Be/Zr co-doped rocksalt GaN with 16.7% Be and 16.7% Zr on the cation sites, fully relaxed, single Ga$_{32}$Be$_8$Zr$_8$N$_{48}$ SQS
functional: GGA-PBEsol
remark: the same calculation in r2SCAN+rVV10 missed its lab check
energy relative to the wurtzite-type (B4) structure: 519.8 meV per formula unit